Simulation summary

When an In atom (bonded to 6 O; 3.67 Å from the defect) at interstitial H (charge -1; as a hydroxyl; nearest metals In at 2.6 Å, In at 2.7 Å, In at 2.8 Å, In at 2.9 Å and In at 3.0 Å) in amorphous In2O3 is calculated with r²SCAN (remark: not checked against measurements; a learned potential made the glass; metals trap two of the electrons, and in HSE06 such forms are almost never as stable as charge +1; includes a lasting rearrangement of the glass; without the cell's charged background, about 0.2 eV higher per unit of positive charge; with the core hole its sign may differ), the initial-state In 1s binding-energy shift (relative to its element's mean in the defect-free film) is -0.12 eV and the initial-state In 1s binding-energy shift (relative to the same atom without the defect) is 0.14 eV.